Task: estimate the r2SCAN result for CuAlGeS4 in I-4.
Answer: hole effective mass mh* in the (001) plane 2.5 m₀ and mh* (∥ c) 2.4 m₀

Task: estimate the r²SCAN+rVV10 result for K2CaCl6 in C2/m.
Answer: m*h,b 5.0 m₀, mh* (11° from c*) 6.6 m₀ and effective hole mass along a direction 11° from the a axis 12 m₀